hybrid DFT (HSE06) predicts that a neutral Ge-site vacancy (site 1 of 7) in SnGe7Se8 (#6) (calculated in a cell of 32 atoms) (remark: doubtful: the cells may differ in a second way, such as a distortion that only some of them made, so their differences needn't come from the stated change) has a computed gap between filled and empty levels of 0.000 eV.
AM05 gives substitutional Cs on the K site in K2CdO2 (#60) (1 out of 16) (remark: doubtful: it includes the strain energy of another functional's geometry) a substitution energy of 0.12 eV.
DFT (LDA) gives a neutral Sn-site vacancy (site 2 of 5) in Sn5Ge9Si2 (#8) (relative to the pure elements, supercell of 48 atoms) (remark: doubtful: it includes the strain energy of another functional's geometry) a defect formation energy of 0.98 eV.
hybrid DFT (HSE06) predicts that a neutral Se vacancy (site 2 of 2) in Pb2SeTe (C2/m) (36-atom cell, from the pure elements) (remark: doubtful: it includes the strain energy of another functional's geometry) has a defect formation energy of 2.55 eV.
SevenNet-l3i5 (machine-learned potential) gives substitutional As on the Ge site (site 3 of 3) in Si6Ge5Sn (#115) (1 out of 20) a substitution energy of 0.16 eV.
r2SCAN+SOC gives La2AlSi (#11) a density of states within about 0.2 eV of the Fermi level of 0.840 states/eV per atom.
hybrid DFT (HSE06) gives substitutional Ge on the As site (next to 3 Pd and 6 Y) in YPdAs (#157) (1 out of 9) (remark: doubtful: it includes the strain energy of another functional's geometry) a substitution energy of 1.03 eV.
DFT (LDA) predicts that a (001) slab of Ba3Ga2Si4 (#12) (8.8 Å thick layer) (remark: doubtful: it includes the strain energy of another functional's geometry) has a surface energy of 0.75 J/m2.
DFT (r2SCAN) predicts that Ta3V2C5 (#166) has a density of states within about 0.4 eV of the Fermi level of 0.423 states/eV per atom.
DFT (PBEsol) predicts that Ba2Hf2ZrO8 (#12) has a shear modulus (Hill average) of 42.30 GPa, a Young's modulus (Hill average) of 112.8 GPa, an energy of mixing from Ba2Hf3O8 and Ba2Zr3O8 in the C2/m structure of 3.985 meV/atom, a Poisson's ratio (Hill average) of 0.333, a longitudinal speed of sound in a polycrystal of 5.003 km/s and a transverse speed of sound in a polycrystal of 2.504 km/s.
DFT (LDA) gives Cs2IBr3F2 (I4mm) a volume of 31.7 Å³/atom.
HISS predicts that a (100) film of Mg2Ru2Sn (about 10 Å thick (on the ordered crystal's own axes), with Zn for the outermost Mg) has a computed band gap of 0.00 eV.
DFT (PBEsol) gives substitutional Pt on the Rh site (next to 6 Rh and 6 Sn) in Rh5Sn3 (#65) (1 out of 20) a density of states within about 0.4 eV of the Fermi level of 0.503 states/eV per atom.
hybrid DFT (HSE06) gives Mg substituting for Sb (site 1 of 3) in LiSb3O4Cl2 (Amm2) (1 in 9) a computed widest gap near the Fermi level of 3.440 eV and a computed gap between filled and empty levels of 0.000 eV.
OFR2 gives substitutional Ta on the Al site in monoclinic aluminum niobate (#12) (1 out of 6) a net spin moment of the cell of 2 μB and a largest spin moment on one atom of 0.601 μB.
r2SCAN+rVV10 gives Sb6S4Se2Te3 (#8) (remark: doubtful: it includes the strain energy of another functional's geometry) an energy of formation of -0.24 eV/atom.
HSE03 predicts that the (010) surface of EuCl2 (Pnma) (8.8 Å film) has an ionization energy of 5.33 eV.
r2SCAN+rVV10 predicts that a two-dimensional crystal of CaSn2Br6 (#12) (1 layer thick) has an energy of formation of -1.44 eV/atom.
mBEEF gives MnIr2Al3 (#123) (remark: doubtful: it includes the strain energy of another functional's geometry) an energy of formation of -0.82 eV/atom.
r2SCAN+SOC gives substitutional Mg on the In site in InSnSb (#186) (Mg doping level: 12.5%) a density of states within about 0.4 eV of the Fermi level of 0.342 states/eV per atom.
hybrid DFT (HSE06) predicts that a (100) slab of BaSrMgAs2 (#36) (4.5 Å thick layer) has a computed band gap of 1.46 eV.
hybrid DFT (HSE06) predicts that a neutral Zn-on-Hf antisite in HfAuZn4 (#191) (calculated in a cell of 36 atoms) has a density of states within about 0.4 eV of the Fermi level of 0.270 states/eV per atom.
DFT (PBEsol) gives Sc6NiPt3Cu6 (P-6) a density of states within about 0.4 eV of the Fermi level of 0.698 states/eV per atom and an energy of mixing from Sc3Ni2Cu3 and Sc3Pt2Cu3 in the P-62m structure of 4.890 meV/atom.
WC gives substitutional Li on the Cu site in Ru2NiCu (#123) (1 out of 9) a density of states within about 0.4 eV of the Fermi level of 1.255 states/eV per atom.